First-principles data

formula  symmetry  system  method  remark  result
gas-phase dissociative electron attachment e⁻ + RuCp(SiH3)(CO) → RuCp(CO)⁻ + SiH3  -  -  r2SCAN-D4//ωB97X-D3(BJ)  not checked against measurements  minimum energy thermochemically required for the reaction at 0 K 2.06 eV
Sr-site-substituted SrTiO3 in the perovskite structure (1 Ba per 4 f.u.)  -  (001) film at -2% biaxial strain, space group Cmm2  DFT-LDA  not checked against measurements; for one orientation of the dopants  computed bandgap 2.0 eV
the reaction CH3COH* → CH2COH* + H* on Rh(111)  -  -  r2SCAN+rVV10//rev-vdW-DF2  the same calculation in rev-vdW-DF2 missed its lab check; the slab's lower magnetic state isn't used  energy barrier for the surface reaction from the adsorbed initial state 0.47 eV
gas-phase reaction Mo(NtBu)2Br2 → Mo(NtBu)2Br + Br  -  -  a collision-limit estimate on ωB97M(2)//PBE0-D3(BJ)  not checked against measurements  upper limit of log10 k∞ (k∞ in s⁻¹) at 200 °C -22.1; upper limit of log10 k∞ (k∞ in s⁻¹) at 300 °C -15.2; upper limit of log10 k∞ (k∞ in s⁻¹) at 400 °C -10.3
Si-Cl cleavage in Si(SiH3)3-Cl by F⁻ (halogen-etched Si cluster model, aqueous)  -  no further explicit waters, etchant at 1 mol/L, direct path with no adduct  r2SCAN-D4/SMD//B3LYP-D4  this method missed its lab check; the change with temperature is unreliable; rough, as its top isn't a saddle; with so few waters the separated reactants lie too high, so the etchant seems too reactive  log10 of the Eyring rate constant per bond (s⁻¹) at 80 °C and 1 M etchant 9.6
gas-phase oxidative addition RhCp + NH3 → RhH(NH2)Cp  -  -  transition-state theory with Eckart tunneling on r2SCAN-D4//ωB97X-D3(BJ)  the same calculation in ωB97M-V missed its lab check on rates; needs a change of spin, so may be far slower; may be far slower at low pressure  log10 k (k in cm³ molecule⁻¹ s⁻¹, 100 °C, triplet path, high-pressure limit) -9.3; log10 k (k in cm³ molecule⁻¹ s⁻¹, 200 °C, triplet path, high-pressure limit) -9.5; log10 k (k in cm³ molecule⁻¹ s⁻¹, 300 °C, triplet path, high-pressure limit) -9.9; log10 k (k in cm³ molecule⁻¹ s⁻¹, 400 °C, triplet path, high-pressure limit) -10.1
amorphous SiO2 with 4.1 OH per nm²  -  H2 adsorbed on a full inhibitor layer of acetic acid (bound by AcOH + OH* → C2H3O2* + H2O; 3.4 per nm²), 1.45 nm² cell  transition-state theory on ωB97M-V//r2SCAN+rVV10  r2SCAN+rVV10 missed its lab check on layers' densities and losses; one patch of a glass that a learned potential made; the slab has a lower form  Arrhenius desorption activation energy of the intact molecule at 250 °C 0.02 eV; log10 of the rate coefficient for molecular desorption in s⁻¹ at 150 °C 12.6; log10 of the rate coefficient for molecular desorption in s⁻¹ at 250 °C 12.6; log10 of the rate coefficient for molecular desorption in s⁻¹ at 350 °C 12.7; log10 of the rate coefficient for molecular desorption in s⁻¹ at 450 °C 12.7
substitutional Ag at the Al site 2.1 Å below the Al/Co-terminated CoAl(110) surface  -  -  BEEF-vdW on rescaled rev-vdW-DF2 geometries  the same calculation in rev-vdW-DF2 missed its lab check on pure metals  ΔE_sub (Ag from Ag(s), Al to Al(s)) 3.12 eV; ΔE_seg (this site minus the equivalent site at 4.1 Å depth) 0.08 eV
single Mg atom on freestanding pristine monolayer PtSe2 in the 1T phase  -  -  rev-vdW-DF2 on r2SCAN+rVV10 geometries  the same calculation in r2SCAN+rVV10 missed its lab check; may not be converged  binding strength at the deepest site, measured from the isolated atom (positive if bound) 1.52 eV; ETS − E_free atom for penetration through the sheet 0.35 eV
the gas-phase reaction AlH3 + HF → AlH2F + H2  -  -  CCSD(T)//PBE0-D3(BJ)  -  reaction enthalpy at 298 K -177.4 kJ mol⁻¹
Al  #225  Nb_Al defect  GGA-PBEsol  this method missed its lab check  elastic dipole P, with Pij = P δij (positive for expansion of the host) 0.1 eV
(0001)-oriented Ru with a (2×2) superstructure of hcp-bound O (one O per four surface Ru atoms)  -  bis(ethylcyclopentadienyl)ruthenium adsorbed, cell footprint 1.01 nm²  transition-state theory on rev-vdW-DF2//r2SCAN+rVV10  not checked against measurements; crowded by its periodic images  Arrhenius desorption activation energy of the intact molecule at 250 °C 1.13 eV; log10 of the rate coefficient for molecular desorption in s⁻¹ at 150 °C 4.4; log10 of the rate coefficient for molecular desorption in s⁻¹ at 250 °C 7.0; log10 of the rate coefficient for molecular desorption in s⁻¹ at 350 °C 8.7; log10 of the rate coefficient for molecular desorption in s⁻¹ at 450 °C 9.9
body-centered cubic Mo  -  Y_Mo defect  GGA-PBEsol  this method missed its lab check  elastic dipole P, with Pij = P δij (positive for expansion of the host) 12.1 eV
gaseous AlCl2⁻  -  singlet, anion of: aluminium dichloride  ωB97X-D3(BJ)  -  energy of zero-point vibrations 0.054 eV
gas-phase electron-impact dissociative ionization C2H5Cl + e⁻ → H⁺ + CH2ClCH2 + 2e⁻  -  parent molecule: chloroethane  r2SCAN-D4//ωB97X-D3(BJ)  -  minimum energy thermochemically required for the reaction at 0 K 17.67 eV
H-precovered 4H-SiC(000-1) surface with bilayer steps, bare only where the reaction needs open sites  -  reaction SiCl3CH3(g) → SiCl2CH3* + Cl* (dissociative adsorption; SiCl2CH3 goes to the C atom and Cl to the Si atom) at an atom of a step's edge and the lower terrace's nearest (bare Si and bare C), cell cross-section 2.62 nm² parallel to the surface  transition-state theory on HSE06-D3(BJ)//r2SCAN+rVV10  r2SCAN+rVV10 missed its lab check on barriers  log10 of the reaction rate per free site in s⁻¹ from the gas at 1 Torr and 1100 °C 1.6; log10 of the reaction rate per free site in s⁻¹ from the gas at 1 Torr and 1350 °C 1.5; log10 of the reaction rate per free site in s⁻¹ from the gas at 1 Torr and 1600 °C 1.4; log k (base 10, s⁻¹) referenced to the adsorbed state, T = 1100 °C 9.9; log k (base 10, s⁻¹) referenced to the adsorbed state, T = 1350 °C 10.2; log k (base 10, s⁻¹) referenced to the adsorbed state, T = 1600 °C 10.3
unsupported 2-cation-layer Hf0.5Zr0.5O2 (111) slab cleaved from the monoclinic P21/c phase  -  cations ordered in alternating Hf and Zr planes, 4 H2O per surface, in-plane cell area 49 Å²  HSE06 on r2SCAN+rVV10 geometries  not checked against measurements; sensitive to the arrangement of H  magnitude of the vacuum-level step across the film 0.16 eV; shift in bulk-based ionization potential from the bare-slab value (averaged over both surfaces) -0.82 eV
a-InGaZnO4 (cooling rate 270 K/ps)  -  O atom (bonded to 1 In and 2 Ga; 3.42 Å from the defect) at an O vacancy (charge 0; the missing O was bonded to 1 In, 1 Ga and 2 Zn; nearest metals Ga at 1.5 Å, Zn at 1.8 Å, In at 2.3 Å, Zn at 2.6 Å and Ga at 3.4 Å)  LAK on r2SCAN geometries  such values missed their lab check; a learned potential made the glass; the structure isn't a minimum in HSE06; includes a lasting rearrangement of the glass  NQCC C_Q for ¹⁷O 4.68 MHz
Ta adatom on a free-standing 1T-HfSe2 monolayer with a nearest-neighbour Se divacancy across the layer, one vacancy in the top and one in the bottom face  -  at the transition state for crossing the sheet  r2SCAN+rVV10  the spin state depends on the k-mesh  Hirshfeld spin moment of Ta 0.55 Bohr magnetons; net spin magnetization 1 Bohr magnetons
WF6(OH)⁻ (aq)  -  capped octahedral, singlet  B3LYP-D4/C-PCM with no outer waters  -  length of the O–H bond to the most positive H atom 0.974 Å; zero-point energy (ZPE) 71.5 kJ mol⁻¹; CN(W) 7
gaseous AlH(NMe3)  -  name: hydrido(trimethylamine)aluminium  binary-encounter-Bethe (BEB) theory on Hartree-Fock orbitals with an ωB97M-V threshold  not checked against measurements  total ionisation cross section σ_ion for 8 eV electrons 0.988 Å²; total ionisation cross section σ_ion for 10 eV electrons 2.22 Å²; total ionisation cross section σ_ion for 12 eV electrons 3.26 Å²; total ionisation cross section σ_ion for 15 eV electrons 4.74 Å²; total ionisation cross section σ_ion for 20 eV electrons 7.63 Å²; total ionisation cross section σ_ion for 30 eV electrons 11.7 Å²
the reaction chain-C6* → 2 CCC* on Si-terminated IrSi(011) (axes b < a < c)  -  chain-C6: a chain of bare carbon atoms  r2SCAN+rVV10//rev-vdW-DF2  the same calculation in rev-vdW-DF2 missed its lab check  energy barrier for the surface reaction from the adsorbed initial state 1.04 eV
Cl_Se point defect in suspended monolayer InSe  -  -  dielectric-dependent range-separated hybrid r2SCAN  a shallow level, mostly set by the cell's size; depends on the cell's size; such values missed their lab check  trap level Et − Ev (+1/0) 2.41 eV; trap depth Ec − Et (+1/0) 0.77 eV; ε(+1/0) vs. vacuum -4.54 eV
free-standing rutile (P42/mnm) SnO2(100) slab with 3 cation layers  -  clean surface  r2SCAN+rVV10  not checked against measurements  average cation Bader charge in cation layer 1 from the surface (averaged over both surfaces) 2.45 e; average cation Bader charge in cation layer 2 from the surface (averaged over both surfaces) 2.58 e